Computed values

compound; space group; functional; volume per atom [A^3/atom]
Ag2CdZn; P4/mmm; r²SCAN; 17.1
CaMoN3; C2/m; r²SCAN; 13.9
Al2Mo3O12; Pbcn; HSE06; 15.4
Ca6InRh2; Immm; r²SCAN; 28.2
Rh3Zn4; I4/mmm; r²SCAN; 13.3
Si3As4; P-43m; r2SCANh; 21.5
B4Hf3; Immm; vdW-DF3-opt2; 11.5
Rb2CoF4; I4/mmm; r²SCAN; 16.7